Calculated properties

r2SCAN-D4//ωB97X-D3(BJ) predicts that the gas-phase dissociative electron attachment e⁻ + CHF2Cl → CHFCl + F⁻ (remark: not checked against measurements) has a thermodynamic threshold (T = 0 K) of 1.61 eV. B2GP-PLYP-D3(BJ)//ωB97X-D3(BJ) predicts that the SnF2⁻ + OH channel of dissociative attachment to SnF2(OH) in the gas phase (remark: not checked against measurements) has a thermodynamic threshold (T = 0 K) of 0.47 eV. CCSD(T)//ωB97X-D3(BJ) predicts that the gas-phase dissociative ionization e⁻ + MgCp → Mg⁺ + Cp + 2 e⁻ (remark: not checked against measurements) has a thermodynamic threshold (T = 0 K) of 9.61 eV. ωB97M-V//ωB97X-D3(BJ) gives electron-impact cracking of GeCl2(NH2)2 gas to GeCl2(NH2)⁺ + NH2 + 2e⁻ (remark: not checked against measurements) a thermodynamic threshold (T = 0 K) of 11.28 eV. B2GP-PLYP-D3(BJ)//ωB97X-D3(BJ) gives the Rh(CO)2 + I⁺ + 2e⁻ channel in the electron ionization of gas-phase RhI(CO)2 (remark: not checked against measurements; includes a large, rough spin-orbit shift) a thermodynamic threshold (T = 0 K) of 12.95 eV. r2SCAN-D4//ωB97X-D3(BJ) predicts that the I⁻ + GeCl2I⁺ ion-pair channel of gas-phase GeCl2I2 under electron impact (remark: not checked against measurements) has a thermodynamic threshold (T = 0 K) of 7.56 eV. r2SCAN-D4//ωB97X-D3(BJ) gives the gas-phase ion-pair formation e⁻ + Ru(allyl)2(CO)2 → Ru(allyl)(CO)2⁻ + allyl⁺ + e⁻ (remark: not checked against measurements) a thermodynamic threshold (T = 0 K) of 8.70 eV. ωB97M-V//ωB97X-D3(BJ) predicts that the gas-phase dissociative ionization e⁻ + S(OMe)2 → S(OMe)⁺ + OCH3 + 2 e⁻ (remark: not checked against measurements) has a thermodynamic threshold (T = 0 K) of 11.61 eV. CCSD(T)//ωB97X-D3(BJ) gives the Zr⁺ + S⁻ ion-pair channel in gas-phase electron–ZrS collisions (remark: not checked against measurements; some of this molecule's thresholds have a large triples correction; a ground state's spin is unsure; an atom's spin-orbit lowering may be too small) a thermodynamic threshold (T = 0 K) of 10.16 eV. PBE0-D3(BJ)//ωB97X-D3(BJ) predicts that the gas-phase ion-pair formation e⁻ + HiPr-fmd → CH3CHNCHNHCH(CH3)2⁺ + CH3⁻ + e⁻ (parent molecule: N,N'-diisopropylformamidine) (remark: not checked against measurements) has a thermodynamic threshold (T = 0 K) of 8.73 eV. ωB97M-V//ωB97X-D3(BJ) predicts that the gas-phase dissociative ionization e⁻ + Zn(NHMe)2 → Zn(NHMe) + NHMe⁺ (rearranged) + 2 e⁻ (remark: not checked against measurements) has a thermodynamic threshold (T = 0 K) of 9.21 eV. ωB97M-V//ωB97X-D3(BJ) predicts that dissociative electron attachment to gas-phase CHF2O yielding HCOF⁻ + F (parent molecule: difluoromethoxy radical) (remark: not checked against measurements) has a thermodynamic threshold (T = 0 K) of 1.77 eV. PBE0-D3(BJ)//ωB97X-D3(BJ) predicts that the gas-phase dissociative ionization e⁻ + SiH2(SMe2) → SiH(SMe2)⁺ + H + 2 e⁻ (remark: not checked against measurements) has a thermodynamic threshold (T = 0 K) of 9.48 eV. ωB97M-V//ωB97X-D3(BJ) predicts that the gas-phase dissociative ionization e⁻ + MnCp(OH) → MnCp + OH⁺ + 2 e⁻ (remark: not checked against measurements) has a thermodynamic threshold (T = 0 K) of 17.23 eV. r2SCAN-D4//ωB97X-D3(BJ) predicts that dissociative electron attachment to gas-phase GaCl2(NSi2H6) yielding GaCl(NSi2H6)⁻ + Cl (remark: not checked against measurements) has a thermodynamic threshold (T = 0 K) of 1.38 eV. CCSD(T)//ωB97X-D3(BJ) predicts that the loss of F⁻ from C2HF5 on gas-phase electron attachment to leave neutral CF3CHF (parent molecule: pentafluoroethane) (remark: not checked against measurements) has a thermodynamic threshold (T = 0 K) of 1.70 eV. ωB97M-V//ωB97X-D3(BJ) gives the gas-phase dissociative electron attachment e⁻ + RhCp(C2Me2)(CO) → Rh(C2Me2)(CO)⁻ + Cp (C2Me2: 2-butyne) (remark: not checked against measurements) a thermodynamic threshold (T = 0 K) of 1.94 eV. PBE0-D3(BJ)//ωB97X-D3(BJ) predicts that the gas-phase ion-pair formation e⁻ + BCl3(thf) → BCl3⁻ + THF⁺ + e⁻ (thf: tetrahydrofuran) (remark: not checked against measurements) has a thermodynamic threshold (T = 0 K) of 9.17 eV. ωB97M-V//ωB97X-D3(BJ) gives the Cl⁻ + IrH2Cl⁺ ion-pair channel of gas-phase IrH2Cl2 under electron impact (remark: not checked against measurements) a thermodynamic threshold (T = 0 K) of 8.90 eV. r2SCAN-D4//ωB97X-D3(BJ) gives the gas-phase dissociative ionization e⁻ + MoO2HCl → MoO2H + Cl⁺ + 2 e⁻ (remark: not checked against measurements) a thermodynamic threshold (T = 0 K) of 17.62 eV. B2GP-PLYP-D3(BJ)//ωB97X-D3(BJ) gives the gas-phase dissociative electron attachment e⁻ + SnMe2(iPr) → SnMe(iPr) + CH3⁻ (remark: not checked against measurements) a thermodynamic threshold (T = 0 K) of 1.69 eV. ωB97M-V//ωB97X-D3(BJ) predicts that the gas-phase dissociative ionization e⁻ + Hf(OEt)4 → Hf(OEt)3 + OEt⁺ (rearranged) + 2 e⁻ (remark: not checked against measurements) has a thermodynamic threshold (T = 0 K) of 11.35 eV. CCSD(T)//ωB97X-D3(BJ) gives the gas-phase dissociative ionization e⁻ + AlBr3(OMe2) → AlBr3⁺ + Me2O + 2 e⁻ (remark: not checked against measurements) a thermodynamic threshold (T = 0 K) of 11.93 eV. PBE0-D3(BJ)//ωB97X-D3(BJ) predicts that the loss of Br⁻ from LaBr3 on gas-phase electron attachment to leave neutral LaBr2 (remark: not checked against measurements) has a thermodynamic threshold (T = 0 K) of 1.37 eV. PBE0-D3(BJ)//ωB97X-D3(BJ) predicts that the gas-phase dissociative electron attachment e⁻ + Si(O)Me2 → Si(O)Me + CH3⁻ (remark: not checked against measurements) has a thermodynamic threshold (T = 0 K) of 3.61 eV. r2SCAN-D4//ωB97X-D3(BJ) gives the gas-phase dissociative electron attachment e⁻ + In(EtCp)Me → InMe⁻ + EtCp (remark: not checked against measurements) a thermodynamic threshold (T = 0 K) of 0.90 eV. PBE0-D3(BJ)//ωB97X-D3(BJ) predicts that the gas-phase ion-pair formation e⁻ + WCl5 → WCl4⁺ + Cl⁻ + e⁻ (remark: not checked against measurements) has a thermodynamic threshold (T = 0 K) of 7.36 eV. B2GP-PLYP-D3(BJ)//ωB97X-D3(BJ) predicts that electron ionization of gaseous YCl2(NCO) with neutral loss of YCl2 to leave NCO⁺ and 2 free electrons (remark: not checked against measurements) has a thermodynamic threshold (T = 0 K) of 17.09 eV. B2GP-PLYP-D3(BJ)//ωB97X-D3(BJ) gives the gas-phase dissociative electron attachment e⁻ + IrF5 → IrF4⁻ + F (remark: not checked against measurements) a thermodynamic threshold (T = 0 K) of -2.30 eV. r2SCAN-D4//ωB97X-D3(BJ) gives the gas-phase dissociative ionization e⁻ + Si(OMe)3(OPh) → Si(OMe)2(OPh)⁺ + OCH3 + 2 e⁻ (remark: not checked against measurements) a thermodynamic threshold (T = 0 K) of 11.27 eV. B2GP-PLYP-D3(BJ)//ωB97X-D3(BJ) gives the gas-phase dissociative electron attachment e⁻ + Hf(NMe2)3(OEt) → Hf(NMe2)3 + OEt⁻ (remark: not checked against measurements) a thermodynamic threshold (T = 0 K) of 3.76 eV. B2GP-PLYP-D3(BJ)//ωB97X-D3(BJ) gives the Pt(PF3)2⁻ + PF3 channel of dissociative attachment to Pt(PF3)3 in the gas phase (remark: not checked against measurements) a thermodynamic threshold (T = 0 K) of 0.34 eV.